First-principles data

1. the aqueous oxidation of the Si-Si bond of Si(OH)3-Si(SiH3)3 (a cluster model of silicon) by H2O2, 3 further explicit waters, etchant at 1 mol/L, multistep oxidation: ωB97M-V/C-PCM//B3LYP-D4 (remark: this method missed its lab check; in ωB97M-V/SMD it lies below a neighboring minimum, so is no barrier from that side) relative Gibbs energy of TS1 (Si-O bond forming and H transfer, 25 °C, separated reactants taken as zero) 73.3 kJ mol⁻¹